DFT results

crystal & symmetry & theory & remark & energy relative to the composition-weighted average of HfPt and VPt in their P4/nmm forms [meV per atom] \\
\hline
Hf3VPt4 & I4mm & PBEsol & doubtful: the cell and its end members may not have kept one structure & 35.86 \\